Within DFT-PBEsol, LiSePS [Pm] is found to have a refractive index at 193 nm of 2.334 and an extinction coefficient at 193 nm of 2.003. AgSb [Pmma] was studied in DFT-PBEsol, where its refractive index at 193 nm equals 0.860 and its extinction coefficient at 193 nm equals 1.946. BaAu2AlGa [Pmm2] (1 + 1 superlattice) was studied in OFR2, where its refractive index at 193 nm equals 1.019 and its extinction coefficient at 193 nm equals 1.719. Pd4Si [Cmmm] was studied in DFT-PBEsol (remark: doubtful: two programs disagree under PBEsol), where its refractive index at 193 nm equals 1.309. YSe2 [Immm] was studied in revTPSS, where its refractive index at 193 nm equals 1.908 and its extinction coefficient at 193 nm equals 2.203. Pt2Mg3Ag3 [R-3m] (1 + 1 superlattice) was studied in DFT-PBEsol (remark: doubtful: two programs disagree under PBEsol), where its refractive index at 193 nm equals 1.093.